clean copper (111) surface, SiH3(NSi2H6) adsorbed on a full inhibitor layer of aniline (bound by aniline → C6H6N* + ½ H2; 5.4 per nm²), 1.48 nm² cell by r2SCAN+rVV10 → shortest Si–H distance between the molecule and an inhibitor (Si in the molecule, H in the inhibitor) 3.11 Å, Si height of the precursor above the pristine layer's top heavy atom 3.5 Å, total Bader charge of the adsorbed molecule 0.01 e
clean (100)-oriented TiN surface, SiH3(NSi2H6) adsorbed on a full inhibitor layer of aniline (bound by aniline → C6H6N* + ½ H2; 4.5 per nm²), 1.78 nm² cell by r2SCAN+rVV10 (remark: its electronic state is in doubt) → shortest Si–H distance between the molecule and an inhibitor (Si in the molecule, H in the inhibitor) 2.95 Å, Si height of the precursor above the pristine layer's top heavy atom 3.2 Å, total Bader charge of the adsorbed molecule 0.00 e